DFT results

Compound, Symmetry, Case, Method, Result
TaGa2AsO8, Cmmm, biaxially strained by -2.4% in the (010) plane, r2SCAN, lattice constant a 6.150 Å; lattice constant b 6.629 Å; lattice constant c 5.804 Å; density 7.345 g/cm³; mean distance to the nearest neighbour 1.855 Å; shortest distance from As to its first shell of neighbours 1.798 Å
Ru5Pt intermetallic, P-62m, -, r2SCAN, lattice constant a 4.706 Å; lattice constant c 4.304 Å; density 14.09 g/cm³; mean distance to the nearest neighbour 2.658 Å
ZnSiN2, R-3m, -, r2SCAN, lattice constant a 2.821 Å; lattice constant c 14.91 Å; density 5.889 g/cm³; mean distance to the nearest neighbour 1.986 Å
OsAlO4, P21/c, -, PBEsol, lattice constant a 5.336 Å; lattice constant b 4.460 Å; lattice constant c 5.369 Å; density 7.939 g/cm³; mean distance to the nearest neighbour 1.907 Å; β of the conventional cell 113.0 °